Calculated properties

InPd7 [Fm-3m, No. 225], Ga-for-In substitution (Ga_{In}), 1 in 4 by DFT (r2SCAN) -> DOS within ~0.4 eV of EF 1.139 states/eV per atom
CsCl-type InRh, Ti-for-Rh substitution (Ti_{Rh}), 1 in 16 by DFT-PBEsol -> DOS within ~0.4 eV of EF 0.526 states/eV per atom, spin polarization near the Fermi level 7.47 %, net spin magnetic moment per cell 1.398 Bohr magnetons, maximum local spin moment 0.925 Bohr magnetons
Zn3AgAu4Sr2 [C222, No. 21], Co-for-Zn substitution (Co_{Zn}) (5-fold site), 1 in 9 by DFT-PBEsol -> DOS within ~0.4 eV of EF 0.482 states/eV per atom, spin polarization near the Fermi level -16.40 %, net spin magnetic moment per cell 1.264 Bohr magnetons, maximum local spin moment 1.378 Bohr magnetons
La2CoGe2 [C2/m], neutral La vacancy (11-fold site), 30-atom cell by DFT (r2SCAN) -> DOS within ~0.4 eV of EF 0.766 states/eV per atom
MnTa3 [Pm-3n, No. 223], neutral antisite Mn on the Ta sublattice (Mn_{Ta}), 32-atom cell by r²SCAN-L -> DOS within ~0.4 eV of EF 1.020 states/eV per atom
GaAg2Y8 [C2/m, No. 12] by SCAN+rVV10 -> DOS within ~0.4 eV of EF 0.832 states/eV per atom
FePdNi6 [P-6m2], Mn substituting for Ni (site 1 of 2), 1 in 18 by DFT (r2SCAN) -> DOS within ~0.4 eV of EF 0.927 states/eV per atom, spin polarization near the Fermi level -67.20 %, net spin magnetic moment per cell 26.22 Bohr magnetons, maximum local spin moment 3.678 Bohr magnetons
Sc8Si3Te4Se [R-3m, No. 166], W-for-Sc substitution (W_{Sc}) (next to 3 Si and 3 Te), 1 in 16 by rev-vdW-DF2 -> DOS within ~0.4 eV of EF 0.424 states/eV per atom
Pt2MoSiGe2 [Pmc2_1, No. 26] by r²SCAN+rVV10 -> DOS within ~0.4 eV of EF 0.228 states/eV per atom
Pd3Te8 [R-3, No. 148] by hybrid DFT (HSE06) -> DOS within ~0.4 eV of EF 0.434 states/eV per atom
NiCoLa2N [P4/mmm, No. 123] by HISS -> DOS within ~0.4 eV of EF 0.404 states/eV per atom
SnLaSe [I4/mmm, No. 139], neutral missing Se atom (v_{Se}), 30-atom cell by DFT-PBEsol -> DOS within ~0.4 eV of EF 0.521 states/eV per atom